Simulation summary

HSE predicts that AgPbTeI (space group P3m1, trigonal) has a computed VBM–CBM gap of 1.6 eV. anisotropic Eliashberg theory in PBEsol predicts that HfPb2 (space group P6_222, hexagonal) has a Tc obtained by solving the anisotropic Eliashberg equations of 0.4 K. r²SCAN gives CaRhH7 (space group Cm, monoclinic) an E_f of -0.3 eV per atom. r²SCAN gives ZnGa2P4 (space group Pna2_1, orthorhombic) a theoretical density of 3.88 g/cm^3 and a cohesive energy Ec of 3.34 eV per atom.